First-principles data

| compound | space group | case | method | VBM depth below vacuum [eV] |
|---|---|---|---|---|
| monoclinic sodium indium chloride (NaInCl4) | C2/m | (100) slab | r2SCAN+rVV10 | 8.22 |